Calculated properties

[PBEsol on HSE06 geometries] cubic yttria (space group Ia-3, #206), F_O–V_Y pair, charge -1, spin 1/2, on the Y site with 6 O at a mean 2.28 Å, about C1 symmetry, nucleus: Y with 6 O at 2.21 to 2.37 Å, 2.28 Å from the atom with the most spin (remark: this charge is never the stable one): net spin on the atom (in its Voronoi cell) = -0.010 electrons
[DD-PBE0 on HSE06 geometries] diamond cubic silicon, In_Si–Pt_Si pair, charge 0, spin 1/2, about Cs symmetry, nucleus: Si with 3 Si at 2.32 to 2.34 Å and 1 In at 2.54 Å, 6.22 Å from the atom with the most spin: net spin on the atom (in its Voronoi cell) = 0.051 electrons
[r2SCAN on HSE06 geometries] 4H-SiC (space group P63mc), Cl on C's site next to vanadium (V, which isn't a vacancy) on Si's site, 4H polytype, charge +3, spin 1/2, on the quasi-cubic site of C and the quasi-cubic site of Si, about Cs symmetry, nucleus: C with 3 Si at 1.86 to 1.87 Å and 1 V at 1.95 Å, 1.95 Å from the atom with the most spin, mean of 2 alike: net spin on the atom (in its Voronoi cell) = 0.016 electrons
[HSE06] monoclinic HfO2 (space group P21/c), F on O's site next to Lu on Hf's site, charge -1, spin 1/2, on the O site with 3 Hf at a mean 2.08 Å, about C1 symmetry, nucleus: Lu with 6 O at 2.14 to 2.32 Å and 1 F at 2.23 Å, part of the defect, 4.22 Å from the atom with the most spin: net spin on the atom (in its Voronoi cell) = 0.000 electrons
[PBEsol on HSE06 geometries] cubic gallium arsenide, point defect Ir_i, charge +2, spin 1/2, about Cs symmetry, nucleus: Ir with 4 As at 2.42 to 2.46 Å and 1 Ga at 2.43 Å, part of the defect and with the most spin: net spin on the atom (in its Voronoi cell) = 0.366 electrons
[r2SCAN on HSE06 geometries] diamond (carbon), Mg_C–Sn_C pair, charge +1, spin 1/2, about Cs symmetry, nucleus: C with 4 C at 1.53 to 1.54 Å, 2.37 Å from the atom with the most spin, mean of 2 alike: net spin on the atom (in its Voronoi cell) = 0.016 electrons
[DD-PBE0 on HSE06 geometries] monoclinic zirconium dioxide (space group P21/c, #14), point defect Ir_Zr, charge -2, spin 1/2, about C1 symmetry, nucleus: Zr with 7 O at 2.05 to 2.22 Å, 3.58 Å from the atom with the most spin (remark: this charge is never the stable one): net spin on the atom (in its Voronoi cell) = 0.002 electrons
[HSE06] HfSiO4 (space group I41/amd), vanadium (V, which isn't a vacancy) on Hf's site, charge -2, spin 3/2, about C2v symmetry, nucleus: Hf with 8 O at 2.06 to 2.31 Å, 3.44 Å from the atom with the most spin, mean of 2 alike: net spin on the atom (in its Voronoi cell) = 0.003 electrons, net d spin on the atom (in its PAW sphere) = 0.003 electrons